Calculated properties

According to DD-r2SCANH, Sn3GeO8 [P-4m2, no. 115] (at 2.5 gigapascals) has a calculated smallest direct gap of 4.941 eV.